First-principles data

With MS-PBEl, we obtain for Ti6Mn5Al (space group No. 71) (remark: doubtful: it includes the strain energy of another functional's geometry) a formation energy from the elements of -0.3 eV/atom.

Calculations on AsSb (space group No. 12) with RPA@r²SCAN yield a formation energy from the elements of 0.0 eV/atom.

Calculations on LaAlPAs (space group No. 8) with MS2 (remark: doubtful: it includes the strain energy of another functional's geometry) yield a formation energy from the elements of -0.9 eV/atom.

With r²SCAN, we obtain for PtNi5 (space group No. 189) (remark: doubtful: it includes the strain energy of another functional's geometry) a formation energy from the elements of 0.0 eV/atom.

With MS-PBEl, we obtain for Zn2Ta3O8 (space group No. 12) (remark: doubtful: it includes the strain energy of another functional's geometry) a formation energy from the elements of -2.0 eV/atom.

Calculations on Cs5CuAs2 (space group No. 166) with LDA (remark: doubtful: it includes the strain energy of another functional's geometry) yield a formation energy from the elements of -0.4 eV/atom.

Experimentally, PdTe (P63/mmc) has a formation enthalpy of -39 kJ/mol, or -0.2 eV/atom (298 K). With MS2, we obtain for palladium monotelluride (PdTe) (space group No. 186) (remark: doubtful: it relaxed to a cell whose proportions differ from the given one's by over 8%) a formation energy from the elements of -0.1 eV/atom.

With MACE-MPA-0 (machine-learned potential), we obtain for Y4Co3Pt (space group P4/mmm) a formation energy from the elements of -0.4 eV/atom.